Calculated properties

crystal & space group & case & functional & remark & result \\
\hline
hcp Ru & P63/mmc & Sb on Ru's site & PBEsol & this method missed its lab check & relaxation volume ΔV_rel 5.7 Å³; strain derivative of the formation energy under tensile biaxial strain in the (001) plane -134 meV/%; strain derivative of the defect formation energy under uniaxial tension along [100] -49 meV/% \\
CH2NH2 adsorbed on Mo(111) & - & - & RPBE//rev-vdW-DF2 & the same calculation in rev-vdW-DF2 missed its lab check & energy of formation from CH4(g), NH3(g) and H2(g) 0.92 eV \\
180° (010) wall between ferroelectric domains of Pca21 orthorhombic Zr0.750Ti0.250O2 & - & tetragonal component switched, polar layers matched across the boundary, locally orthorhombic Pbca, one sample of random alloy disorder on 168 sites & HSE06 on r²SCAN+rVV10 geometries & not checked against measurements & domain wall formation energy (DWE) 77 mJ/m²; mean barrier for the wall to move one step, held flat (with oxygen crossing the cation plane) 292 mJ/m² \\
amorphous Al2O3 with 7.2 × 10¹⁴ F atoms/cm² & - & full inhibitor layer of (dimethylamino)trimethylsilane (bound by SiMe3(NMe2) → SiMe3(NMe2)*), 0.9 molecules per nm² in a 1.11 nm² surface cell & transition-state theory on HSE06-D3(BJ)//r²SCAN+rVV10 & r2SCAN+rVV10 missed its lab check on layers' densities and losses; one more molecule would fit; one patch of a glass that a learned potential made; the slab has a lower form & log10 of the rate constant for non-dissociative desorption in s⁻¹ at 150 °C -1.2; log10 of the rate constant for non-dissociative desorption in s⁻¹ at 250 °C 2.9; log10 of the rate constant for non-dissociative desorption in s⁻¹ at 350 °C 5.6; log10 of the rate constant for non-dissociative desorption in s⁻¹ at 450 °C 7.5 \\
amorphous InGaO_x (In/Ga = 3/1) & - & O atom (of a hydroxyl; neighbours In at 2.15 Å (which has 6 O), In at 2.27 Å (5 O); H at 0.967 Å; 0.97 Å from the defect) at interstitial H (charge -1; as a hydroxyl; nearest metals In at 2.5 Å, In at 2.7 Å, In at 2.7 Å, In at 2.7 Å and In at 2.8 Å) & HSE06 ΔSCF on r²SCAN geometries & a learned potential made the glass; it may ionize in a larger cell; metals trap two of the electrons, and in HSE06 such forms are almost never as stable as charge +1; without the cell's charged background, about 0.2 eV higher per unit of positive charge & XPS chemical shift ΔEb of the O 1s level relative to its mean in the defect-free film 0.46 eV \\
a-HfO2 with OH coverage of 6.7 nm⁻² & - & Cl atom (bonded to Si, and to Hf of the surface) of intact adsorbed SiMe3Cl, adsorbate coverage of 0.84 per nm² & HSE06 ΔSCF on r²SCAN+rVV10 geometries & not checked against measurements; one small patch, and a learned potential made the glass & Cl 2p3/2 BE shift (ref. Si-bonded Cl in TMCS gas) -0.65 eV \\
alpha-TeO2 & P41212 & P on O's site, in the growth that favours it most, with chemical potentials relative to the elements of -4.32 eV for P and -1.58 eV for O & r²SCAN with HSE06 band edges & an unsure finite-size correction; not checked against measurements & defect formation energy of the +5 charge state for EF at the valence band edge -5.09 eV \\
the C49 ZrSi2(001) / 7.3 O atoms per nm² / C49 ZrSi2(001) junction & - & listed from the bottom up, close-packed rows parallel & r²SCAN + Landauer transport & this method missed its lab check on sharp joins of pure metals; an idealized interface; may not be converged; a lower structure may exist & area-specific resistance 6.09 fΩ m²; average reflection probability R 69.4 %; Landauer conductance per unit cross-sectional area 0.1138 ×10¹⁵ S/m² \\
H/Si0.5Ge0.5(100)-(2×1) with two H per dimer (one on each atom) & - & band of the Ge-H stretch of GeH bonded to Ge and two Si (one mode per cell) at the reacting site after the step Si-H* + Hf(NMe2)4 → Si-Hf(NMe2)3* + HNMe2, computational cell 1.2 nm² in area & rev-vdW-DF2 & not checked against measurements; one random arrangement of the alloy; the product may have lower forms & IR intensity per cell with the field normal to the surface 19 km/mol \\
gadolinium–titanium co-doped tetragonal Hf0.5Zr0.5O2 (P42/nmc), on 12.5% and 6.25% of cation sites respectively, with 3.12% of O sites vacant as compensation & - & relaxed lattice parameters and positions (zero stress), one Hf13Zr13Gd4Ti2O62 SQS, no configurational averaging & HSE06 on r²SCAN+rVV10 geometries & not checked against measurements; the polar phase is strongly distorted; the tetragonal cell is distorted, and is tetragonal only on average; 4f levels left out & top of the occupied states relative to that of the polar Pca2_1 phase, anion-aligned -0.10 eV; CBM position referenced to the CBM of the polar Pca21 phase, using anion alignment 0.38 eV \\
c-Si & - & Te-vacancy complex (V(Si)–Te(Si)), charge +1, spin 1/2, about Cs symmetry, nucleus: Si with 3 Si at 2.35 to 2.48 Å, 3.7 Å from the atom with the most spin, mean of 2 alike & r²SCAN on HSE06 geometries & the isotropic part lacks core polarization & ²⁹Si isotropic hyperfine coupling constant -33.5 MHz; ²⁹Si anisotropic hyperfine parameter b (with A∥ = a + 2b) -1.97 MHz \\
SiGe (F-43m) with C replacing 0.926% of the Si atoms (2.2×10²⁰ cm⁻³) & - & atomically ordered alloy, neutral dopants on a regular lattice, r2SCAN cell of the dopant-free crystal, SOC off & TASK on r²SCAN geometries & not checked against measurements & doped-to-undoped conduction band velocity ratio at the filling level for one electron per dopant, corrected for supercell band folding 0.97; spectral weight of the unfolded conduction band at the level corresponding to one electron per dopant 92 %; relative C weight in conduction-band states at the one-electron-per-dopant filling level 2.3 %; conduction-band character from the original atom on the dopant site before substitution, at the one-electron-per-dopant Fermi level 0.4 % \\
P occupying an Al site at the coincidence-site-lattice Σ3 (112)[1-10] symmetric tilt boundary in L1_2 Al3Sc & - & solute on the Al site 1.8 Å away from the interface plane, boundary area of 1.64 nm² per solute atom & r²SCAN & not checked against measurements & energy change on moving the solute from a substitutional site in bulk Al3Sc to the segregation site -0.50 eV \\
the reaction MoNF5* → MoF5* + N* on Mo/N-terminated β-Mo2N(001) & - & - & harmonic transition-state theory on RPBE//rev-vdW-DF2 & - & log10(kf/s⁻¹) at 200 °C 4.0; log10(kf/s⁻¹) at 300 °C 5.4; log10(kf/s⁻¹) at 400 °C 6.5; log10 of the backward rate constant in site⁻¹ s⁻¹ at 300 °C and unit coverages -8.1 \\
a free-standing (100) film of 6 cation layers cut from α-PbO2-type (Pbcn) GeO2 & - & indexed on a 4.3 × 5.3 × 4.8 Å cell, bare & r²SCAN+rVV10 & not checked against measurements & mean effective coordination number CN_eff for cation plane 1 from the top surface and its counterpart from the bottom surface 4.8; mean effective coordination number CN_eff for cation plane 2 from the top surface and its counterpart from the bottom surface 5.9; mean effective coordination number CN_eff for cation plane 3 from the top surface and its counterpart from the bottom surface 6.0 \\
gaseous Hf(OH) & - & name: hydroxohafnium & ωB97X-D3(BJ) & - & interatomic distance d(Hf-O) 1.884 Å \\
C-substituted anatase TiO2 (1 C on Ti sites per 8 formula units) & - & cell and ions fully relaxed at 0 GPa, P1 & r²SCAN+rVV10 & not checked against measurements & average Ti bond length 1.916 Å; effective coordination number of Ti 5.2; average C bond length 1.284 Å; effective coordination number of C 3 \\
β-Ga2O3 & - & Y incorporated on the Ga sublattice, octahedral Ga site, neutral charge state & r²SCAN & - & Y self-force constant along the softest principal axis 14.3 eV/Å²; Y self-force constant in the principal direction of intermediate stiffness 20.3 eV/Å²; on-site force constant of Y along the stiffest direction 23.8 eV/Å² \\
zirconium carbide ZrC & Fm-3m & cleavage fracture on (111) planes, stepped fracture surface, in-plane cell vectors of 6.66 and 6.66 Å at 60° to each other & r²SCAN & not checked against measurements; may depend on the slab's thickness; r2SCAN probably overstates the clean faces' magnetism & relaxed W_sep (two-surface total, lowest-energy r2SCAN geometry found) 5.73 J/m² \\
solid Pb(Me)4 & - & molecular crystal, space group Pa-3, 8 formula units per primitive cell & rev-vdW-DF2 & this method missed its lab check on differences between like compounds; the crystal has an imaginary mode; this functional's sublimation energies depend on the pseudopotentials & static-lattice sublimation energy 55.6 kJ/mol; latent heat of sublimation at 298 K 48.1 kJ/mol; crystal dissociation energy into unrelaxed monomers 56.8 kJ/mol; energy change on relaxing an isolated molecule from its crystal geometry -1.2 kJ/mol \\
gaseous POI2 & - & name: diiodooxophosphorus & ωB97M-V//ωB97X-D3(BJ) & not checked against measurements & vertical ionization potential 8.95 eV; adiabatic ionization energy 8.22 eV; EA_v 3.00 eV; adiabatic electron affinity 3.84 eV; VDE of the anion 4.07 eV \\
hydrolytic Si–Br scission in SiH3-Br by H3O⁺ under acidic aqueous conditions & - & 3 extra explicit H2O, [etchant] = 1 M, associative pathway & ωB97M-V/SMD//B3LYP-D4 & this method missed its lab check; probably too high, as the hydronium must stay beside the bond & ΔEel(separated reactants → reactant complex) -19.0 kJ/mol; Eel(adduct intermediate) − Eel(separated reactants) -19.6 kJ/mol; relative electronic energy of transition state 2 (Si-Br scission and H transfer, separated reactants as zero) -4.6 kJ/mol; ΔE_elec of the product complex vs. separated reactants -22.6 kJ/mol \\
rock-salt YP & Fm-3m & r2SCAN structure & r²SCAN & - & Fermi velocity averaged over the Fermi surface 6.04 ×10⁵ m/s \\
amorphous InGaZnO4 (a-InGaZnO4) & - & O atom (bonded to 2 In and 2 Zn; 2.62 Å from the defect) at an O vacancy (charge +2; the missing O was bonded to 1 In, 2 Ga and 1 Zn; nearest metals Ga at 2.2 Å, Ga at 2.2 Å, In at 2.3 Å, Zn at 2.7 Å and In at 3.3 Å) & r²SCAN & such values missed their lab check; a learned potential made the glass & ¹⁷O quadrupole coupling C_Q (eQV_zz/h) 1.52 MHz; asymmetry parameter η of the electric field gradient tensor 0.81 \\
dissociative electron capture by NI to give N + I⁻ in the gas phase & - & - & CCSD(T)//ωB97X-D3(BJ) & not checked against measurements & Eth (thermochemical, 0 K) -1.41 eV \\
single Sb adatom on clean TiN(100) & - & - & RPBE & the same calculation in r2SCAN+rVV10 missed its lab check on barriers; the program warned about an electronic state & Ed (hopping, easiest direction) 0.692 eV \\
pristine Rh(111) & - & surface Rh atom (bonded to H and 9 Rh; level with the adsorbate-free surface's top heavy atom; one of 6 alike) beside reacted AsH3 (split into As (on Rh) and 3 × H (on Rh)), adsorbate coverage of 1.01 per nm² & r²SCAN+rVV10 & other products may be lower & bond length d(Rh-H) 1.85 Å; shortest Rh-Rh bond distance 2.61 Å; longest Rh–Rh bond length 2.74 Å \\
α-cristobalite SiO2(101) with 4.9 Q³ silanols/nm² & - & surface O atom (bonded to Si, and to Ru of the adsorbate; accepting an H bond from O; 0.5 Å below the adsorbate-free surface's top heavy atom) beside the adsorbed product of the step O-H* + Ru(EtCp)(dmpd) → O-Ru(EtCp)* + Hdmpd (dmpd = 2,4-dimethylpentadienyl), adsorbate coverage of 0.61 per nm² & r²SCAN+rVV10 & the product may have lower forms & bond length d(O-Si) 1.59 Å; O–Ru bond length to the adsorbate 2.06 Å; r(H···A) as hydrogen-bond acceptor from O–H 2.05 Å \\
a-In–Ga–Zn–O with cation ratio In:Ga:Zn = 1:1:2 & - & Zn atom (bonded to 4 O at 1.84 to 2.05 Å), defect-free, melt-quenched sample 4 & r²SCAN with semicore states & such values missed their lab check; a learned potential made the glass & ⁶⁷Zn quadrupole coupling constant (C_Q) -29.4 MHz \\
indium aluminum nitride InAl7N8 & Cm & Cr in an interstitial position, ordered alloy, elemental reference states for all atomic chemical potentials & rev-vdW-DF2 with HSE06 band edges & a lower state may be missing; an unsure finite-size correction; not checked against measurements & formation energy (EF = Eg/2) 4.95 eV; stable charge state q at midgap EF 2 e \\
α-GaN & - & vacancy-Sc pair (V(N)–Sc(Ga)), overall spin moment 1 μB when the defect charge is 0, 2 μB when it is -1 & DD-r²SCAN & the spin is unsure; such values missed their lab check & reorganisation energy λ for q = 0, starting at the q = -1 equilibrium geometry 0.64 eV; S (q = 0, from the q = -1 geometry) 19; effective vibrational energy ħΩ of the charge 0 state along the 0/-1 configuration coordinate 29 meV; reorganisation energy λ for q = -1, starting at the q = 0 equilibrium geometry 0.64 eV; S (q = -1, from the q = 0 geometry) 18; effective vibrational energy ħΩ of the charge -1 state along the 0/-1 configuration coordinate 30 meV \\
the reaction W(N(CH3)2)2* → W(CH3NCH2)(N(CH3)2)* + H* on W(110) & - & - & harmonic transition-state theory on RPBE//rev-vdW-DF2 & - & log10(kf/s⁻¹) at 200 °C 2.9; log10(kf/s⁻¹) at 300 °C 4.7; log10(kf/s⁻¹) at 400 °C 5.9; log10 of the backward rate constant in site⁻¹ s⁻¹ at 300 °C and unit coverages -1.0 \\